{"formula": "tetragonal Co₄PtAl₅", "sg": "#123", "case": "neutral Co on the Al site (site 3 of 3), 40-atom host supercell, chemical potentials taken from the elemental phases", "xc": "DFT-PBEsol", "formation energy [eV]": 1.97}
{"formula": "rhombohedral Au₂CuSn", "sg": "#160", "case": "Zn substituting for Au (11-fold site), dopant: Zn, 3.85%", "xc": "r2SCAN+SOC", "remark": "doubtful", "density of states within about 0.4 eV of the Fermi level [states/eV per atom]": 0.286}
{"formula": "ZrTiSn", "case": "(001) slab, about 8 Å thick, orientation given in the ordered crystal's axes, with lead in place of the outermost tin", "xc": "DFT-PBEsol", "work function [eV]": 3.61}
{"formula": "orthorhombic tin monosulfide (SnS)", "sg": "#36", "case": "freestanding sheet, 1-layer-thick film", "xc": "rVV10", "cleavage energy [J/m2]": 0.52}
{"formula": "WCoNi2", "sg": "I4/mmm", "case": "(100) surface, 5.2 Å film", "xc": "DFT-HSE06", "calculated band gap [eV]": 0.00}
{"formula": "Ca2RhN2", "sg": "I4/mmm", "case": "(001) surface, 18.4 Å film", "xc": "DFT-PBEsol", "work function [eV]": 2.65}
{"formula": "trigonal Sn₄Ge₅Si₇", "sg": "#156", "case": "Pb substituting for Si (site 5 of 7), 1/21 substitution", "xc": "DFT-r2SCAN", "substitution energy [eV]": 0.31}
{"formula": "orthorhombic BaCa₂MgSe₄", "sg": "#63", "xc": "DFT-PBEsol", "bulk modulus [GPa]": 44}